Calculated properties

Crystal & Symmetry & Method & Remark & Formation energy per atom [eV/atom] \\
\hline
Al$_{10}$NbTi$_{2}$W$_{3}$ & P4mm & PBE & doubtful: it includes the strain energy of another functional's geometry & -0.20 \\
F$_{6}$Fe$_{2}$LiNa & Amm2 & LDA & doubtful: it includes the strain energy of another functional's geometry & -2.61 \\
FeO$_{3}$SSc$_{2}$ & P-6m2 & PBEsol & - & -2.30 \\
BiSbTe$_{3}$ & C2/m & PBE+D3(BJ) & - & -0.12 \\